{"compound": "MgZnO2", "space_group": "R3m", "system": "Ag substituting for Zn (site 2 of 2), 1 in 8", "method": "PBEsol+U+D3(BJ)", "net spin moment of the cell [μB]": 0.998, "largest spin moment on one atom [μB]": 0.325}
{"compound": "GeSiO₄", "space_group": "C222₁", "system": "substitutional indium impurity at the germanium site (In_Ge), sublattice concentration 1/4", "method": "HSEsol", "remark": "doubtful", "net spin moment of the cell [μB]": 0.496, "largest spin moment on one atom [μB]": 0.159}
{"compound": "ZnO", "space_group": "F-43m", "system": "N substituting for O, 3.7% N", "method": "DFT (PBEsol)", "net spin moment of the cell [μB]": 1, "largest spin moment on one atom [μB]": 0.270}
{"compound": "triclinic KIO3", "space_group": "P1", "system": "Si substituting for I (site 4 of 4), 12.5% Si", "method": "DFT (PBEsol)", "remark": "doubtful: the moment doesn't fit the electron count, so bands are partly filled on this k-mesh", "net spin moment of the cell [μB]": 0.746, "largest spin moment on one atom [μB]": 0.134}
{"compound": "Al5PAs4", "space_group": "R3m", "system": "Ge substituting for P, 1 in 4", "method": "WC", "remark": "doubtful", "net spin moment of the cell [μB]": 0.486, "largest spin moment on one atom [μB]": 0.143}
{"compound": "barium disulfide", "space_group": "C2/c", "system": "substitutional arsenic impurity at the sulfur site (As_S), 25% As-doped", "method": "DFT (PBE)", "remark": "doubtful", "net spin moment of the cell [μB]": 0.371, "largest spin moment on one atom [μB]": 0.079}
{"compound": "SiO2", "space_group": "C2221", "system": "neutral F interstitial, 36-atom cell", "method": "revPBE+D3(BJ)", "net spin moment of the cell [μB]": 1, "largest spin moment on one atom [μB]": 0.418}
{"compound": "lithium tantalum niobium oxide Li₂TaNbO₆", "space_group": "R3", "system": "substitutional titanium impurity at the tantalum site (Ti_Ta), sublattice concentration 1/4", "method": "PBE+U", "remark": "doubtful", "net spin moment of the cell [μB]": 0.000, "largest spin moment on one atom [μB]": 0.001}
{"compound": "sodium lithium tantalum oxide NaLiTa₂O₆", "space_group": "R3", "system": "substitutional titanium impurity at the tantalum site (Ti_Ta) (site 2 of 2), sublattice concentration 1/8", "method": "DFT (PBE)", "remark": "doubtful", "net spin moment of the cell [μB]": 0.999}
{"compound": "zinc-blende indium nitride", "system": "substitutional iron impurity at the indium site (Fe_In), sublattice concentration 1/16", "method": "DFT (PBEsol)", "net spin moment of the cell [μB]": 4.926, "largest spin moment on one atom [μB]": 3.366}
{"compound": "Al₃Ga₃P₂As₄", "space_group": "P3m1", "system": "neutral phosphorus vacancy (V_P) (next to 1 Al and 3 Ga), 36-site supercell", "method": "DFT-LDA", "remark": "doubtful", "net spin moment of the cell [μB]": 0.424, "largest spin moment on one atom [μB]": 0.083}
{"compound": "cubic perovskite barium stannate", "system": "neutral tin vacancy (V_Sn), 40-site supercell", "method": "DFT (PBEsol)", "remark": "doubtful: the moment doesn't fit the electron count, so bands are partly filled on this k-mesh", "net spin moment of the cell [μB]": 3.333, "largest spin moment on one atom [μB]": 0.316}